DFT results

At the r2SCAN+rVV10 level, perovskite SrZrO3 with 1 Zr replaced by Si in a supercell of 8 formula units (relaxed to zero stress, R-3 symmetry) (remark: not checked against measurements) shows a fraction of O character at the top of the valence band of 0.97, a zirconium character of the conduction-band-edge states of 0.81, a strontium character of the conduction-band-edge states of 0.11 and an oxygen character of the conduction-band-edge states of 0.08. At the RPBE level, Si diffusion along the coincidence interface of Ir(111) with Si-terminated 3C-SiC(111) (matched at 4:3 surface cells, rotated by 30°, SiC strained by 1.9% and 1.9%) (remark: the same calculation in r2SCAN missed its lab check; an idealized interface) shows a substitutional Si energy relative to the most stable Si site there of 0.00 eV, a relative energy of the substitutional Si–vacancy pair on Ir sites, referenced to the most stable Si state there of 1.08 eV and a relative energy of the Si interstitial or interstitialcy, referenced to the most stable Si state there of 2.39 eV. At the r2SCAN-D4//ωB97X-D3(BJ) level, the gas-phase oxygen transfer Ir(hfac)(CO)2 + N2O → IrO(hfac)(CO)2 + N2 (hfac: hexafluoroacetylacetonate) (remark: the same calculation in ωB97M-V missed its lab check on transition metals' reaction enthalpies) shows a ΔH_rxn at 298 K of 40.6 kJ mol⁻¹. According to optB88-vdW//rev-vdW-DF2, CCF3/Ir(100) (remark: the same calculation in rev-vdW-DF2 missed its lab check) has a formation energy referenced to gas-phase CH4, HF and H2 of 2.58 eV. At the ωB97X-D3(BJ) level, the gas-phase reaction Hf(MeCp)2(CH3)2 + Si(OH)(CH3)(OSiH3)2 → Hf(OSi(CH3)(OSiH3)2)(MeCp)2(CH3) + CH4 (second reactant: a molecular model of a silanol beside a methyl; surface modeled: a low-k organosilicate) shows an entropy of activation at 298 K with respect to the free reactants (singlet channel, 1 bar standard state) of -234.9 J/(mol K) and a zero-point energy correction to the activation enthalpy from separated reactants (singlet pathway) of 5.5 kJ mol⁻¹. According to r2SCAN+rVV10, a loss peak (mostly the scissor of NH2 bonded to Si) in the infrared difference spectrum (after less before, reacting groups only, field normal to the surface, 20 cm-1 line width) of the step N-H* + SiPh(OMe)3 → N-SiPh(OMe)2* + MeOH on β-Si3N4(0001) functionalized with NH2 at 6.0/nm² and NH at 6.0/nm² (supercell cross-section 1.5 nm²) (remark: not checked against measurements; the product may have lower forms) has an IR band strength lost per cell, taken as that of one line with the same peak amplitude of 70 km/mol. At the RPBE ΔSCF on r2SCAN+rVV10 geometries level, a surface Ta atom (bonded to 5 N, and to Cl of the adsorbate; 0.6 Å below the adsorbate-free surface's top heavy atom) beside the adsorbed product of the step MoO2Cl2 → MoO2Cl* + Cl* on clean (100) facet of the cubic polymorph of TaN (distorted structure) (surface coverage 0.65 nm⁻²) (remark: its lab check passed, but had no case like this; the thin slab distorts; the surface is metastable, as it has a lower form; the program warned about the relaxation's electronic state; the slab is probably too thin, so it may be 0.4 eV off; the product may have lower forms) shows a Ta 4f7/2 BE shift from the substrate signal of 0.09 eV. According to r2SCAN+rVV10, the reaction Ga-O + NH3 → Ga-NH2 + H-O of one molecule with one Ga-O bond in amorphous InGaZnO4 (at one 2 Å bond picked for a low transition state, with the attacked Ga bonded to 5 O, and the leaving O to 2 Ga and 2 In at angles of 93°, 100° and 121° to the bond) (remark: a learned potential made the glass; the attacked bond doesn't fully break) has a theoretical E_LUMO − E_HOMO at Γ for the TS cell of 1.21 eV and a theoretical Eg(Γ) of the product cell of 1.35 eV.